Compound, Case, Functional, Remark, Nearest surface Mo distance from adsorbate N [angstrom], N–H bond length in the adsorbate [angstrom], r(N–N) within the adsorbate [angstrom]
NH2NH adsorbed on the Mo(321) surface with 1.8 preadsorbed acetylacetonate ligands per nm², "1.67 nm² cell, acac: acetylacetonate", rev-vdW-DF2, the layer has a lower arrangement that the search missed, 2.17, 1.03, 1.47